* SnGe4C (Cm): HSE06 (remark: doubtful: it includes the strain energy of another functional's geometry) heat of formation 0.41 eV atom⁻¹
* LaCN2Br (P21/m): r²SCAN heat of formation -1.42 eV atom⁻¹
* cubic perovskite YAlO3: PBEsol heat of formation -3.34 eV atom⁻¹ [lab value: YAlO3 (perovskite, Pnma): formation enthalpy -1813.4 kJ/mol, or -3.7589 eV/atom (298 K)]
* CoAg2NiAl4 (Pmmm): r²SCAN (remark: doubtful: it includes the strain energy of another functional's geometry) heat of formation -0.33 eV atom⁻¹
* Mg2ZnCdSSe3 (Cm), 2 + 2 superlattice: PBEsol heat of formation -0.95 eV atom⁻¹
* ZrTiMn4 (F-43m): PBEsol heat of formation -0.26 eV atom⁻¹
* ZrSnS2TeSe (Pc), 2 + 2 superlattice: PBEsol heat of formation -0.80 eV atom⁻¹
* IrSnS (P21/c): PET-OMat-S (machine-learned potential) heat of formation -0.43 eV atom⁻¹
* Ti6GeSb (Amm2), 1 + 1 superlattice: OFR2 (remark: doubtful: it includes the strain energy of another functional's geometry) heat of formation -0.39 eV atom⁻¹
* TiNi5 (Cmmm): HSE06 heat of formation -0.17 eV atom⁻¹
* Lu6Al2CO (P4/mmm), 2 + 2 superlattice: r²SCAN heat of formation -1.02 eV atom⁻¹
* CaMgTaN3 (C2): PET-MAD-S 1.6 (machine-learned potential) heat of formation -1.37 eV atom⁻¹
* CsPbAs (R3m): RPA@r²SCAN heat of formation -0.41 eV atom⁻¹
* SrMgO4 (C2): PBEsol heat of formation -1.78 eV atom⁻¹
* Hg3ZnSeSTe2 (P3m1), 3 + 3 superlattice: PBEsol heat of formation -0.21 eV atom⁻¹
* Ti2Ta2Ru2Co3Ni3 (R3m), 1 + 1 superlattice: r²SCAN+rVV10 (remark: doubtful: it includes the strain energy of another functional's geometry) heat of formation -0.18 eV atom⁻¹
* CaUSi4 (Pmma), 2 + 2 superlattice: optB86b-vdW (remark: not the ground state; doubtful: it includes the strain energy of another functional's geometry) heat of formation -0.31 eV atom⁻¹
* tetragonal Mo2B: RPA@r²SCAN heat of formation -0.33 eV atom⁻¹ [lab value: formation enthalpy -25.5 kcal/mol, or -0.369 eV/atom (298 K)]
* Y2CrFeIn (Pmma), 2 + 2 superlattice: PBEsol heat of formation -0.07 eV atom⁻¹
* Heusler NbCo2Ga: PBEsol heat of formation -0.36 eV atom⁻¹
* LiIr2Si (Fm-3m): PBEsol heat of formation -0.70 eV atom⁻¹
* YSeF (C2/m): PET-MAD-S 1.6 (machine-learned potential) heat of formation -3.17 eV atom⁻¹
* Zr2Al (Cmcm): PBEsol heat of formation -0.31 eV atom⁻¹
* Pt2Ag5Au5 (Pmma), 2 + 2 superlattice: PBEsol heat of formation -0.01 eV atom⁻¹
* 2H-NbS2: LDA (remark: doubtful: it includes the strain energy of another functional's geometry) heat of formation -1.19 eV atom⁻¹ [lab value: NbS2 (phase not stated): formation enthalpy -356 kJ/mol (298.15 K)]
* ZrNbMo2SiGe (P21), 2 + 2 superlattice: r²SCAN heat of formation -0.56 eV atom⁻¹
* ZrTa2NiSi4 (Pm): LDA (remark: doubtful: it includes the strain energy of another functional's geometry) heat of formation -0.49 eV atom⁻¹
* Zr2FeZn (P4/mmm): PBEsol heat of formation -0.25 eV atom⁻¹
* PdPtAuZn (P4/mmm), 1 + 1 superlattice: r²SCAN heat of formation -0.31 eV atom⁻¹
* SrRhO (P4_2/mmc): PBEsol heat of formation -1.28 eV atom⁻¹
* Hf4Mo (C2/m): AM05 (remark: doubtful: it includes the strain energy of another functional's geometry) heat of formation 0.04 eV atom⁻¹
* Hf2AgN (P6_3/mmc): PBEsol heat of formation -0.94 eV atom⁻¹